According to r2SCAN+rVV10, GaGe₂Sb in I-42d, no. 122 has a volume of 26 Å³/atom.
According to r2SCAN, MoLaSr in I4/mmm, no. 139 has a net magnetic moment of 0.1 μB/atom.